DFT results

1. 5-layer stack of BN in Ab Bc Ca Ab Ba stacking, stacking listed bottom to top, anions in uppercase: HSE06 on r2SCAN+rVV10 geometries (remark: not checked against measurements) conduction band minimum relative to the vacuum above (at M) -0.997 eV, share of the conduction band minimum on layer 1 from the bottom 2 %, share of the conduction band minimum on layer 2 from the bottom 8 %, share of the conduction band minimum on layer 3 from the bottom 24 %, share of the conduction band minimum on layer 4 from the bottom 43 %, share of the conduction band minimum on layer 5 from the bottom 23 %